Q: What does DD-PBE0 on HSE06 geometries give for substitutional Sc on the Zr site adjacent to substitutional F on the O site (Sc(Zr)–F(O)) in monoclinic ZrO2 (charge +1, spin 1/2, on the O site with 3 Zr at a mean 2.09 Å, about C1 symmetry, nucleus: Zr with 7 O at 2.04 to 2.26 Å, 2.26 Å from the atom with the most spin) (remark: the isotropic part is numerically unsure by about 3 MHz; the isotropic part lacks core polarization)?
A: The ⁹¹Zr isotropic hyperfine coupling constant is 7.91 MHz.